First-principles data

Q: What does DFT (r2SCAN) give for ScPdNi₄ (space group F4̄3m) ([110] axis strained uniaxially by +1.5%)?
A: The DOS within ~0.2 eV of E_F is 1.073 states/eV per atom, the E(ε) − E(0) is 1.962 meV atom⁻¹ and the uniaxial stress (tension positive) is 3.241 GPa.